First-principles data

* an extra Ir atom in fluorosilicate glass (SiOF) with 7% F, charge +1, mean over cells' lowest sites: r2SCAN (remark: this method missed its lab check; the glass is a bond-switching model) distance from Ir to its nearest atom 2.10 Å
* ZnInGaO4 (R3m), Bi on Zn's site: HSE06 emission width at 300 K (electron capture at charge +2) 0.59 eV
* chlorine-passivated Si(100)-2×1 surface with one chlorine atom on each dimer atom, etch step (*O)(*Si)(*SiCl)SiCl + Cl2(g) → (*O)(*Si)SiCl2 + *SiCl2 (Cl2 breaking the Si-Si dimer bond; O inserted in one of its back bonds), 1.18 nm² supercell: HSE06-D3(BJ)//r2SCAN+rVV10 (remark: r2SCAN+rVV10 missed its lab check on barriers; a lower path may exist) activation barrier (from the adsorbed state) 0.77 eV, transition-state energy (relative to the separated reactants) 0.56 eV, overall barrier (largest rise from any state to a later one) 0.77 eV
* the gas-phase ion-pair formation e⁻ + ZnMe(NMe2) → Zn(NMe2)⁺ + CH3⁻ + e⁻: CCSD(T)//ωB97X-D3(BJ) (remark: not checked against measurements) thermochemical threshold energy at 0 K 10.65 eV